Simulation summary

r2SCAN+rVV10 predicts that a Si atom (in SiH3; bonded to 3 H, and to 2 Ti of the surface) of the adsorbed product of the step SiH3(NiPr2) → SiH3* + NiPr2* on bare TiN(100) (coverage 0.86 per nm²) (remark: the product may have lower forms) has a minimum Si–H bond length of 1.51 Å, a longest Si–H bond length of 1.57 Å, a shortest adsorbate–surface Si–Ti distance of 2.64 Å, a maximum Si–Ti bond distance to the substrate of 3.03 Å and a height h above the top non-H atom of the adsorbate-free slab of 2.4 Å.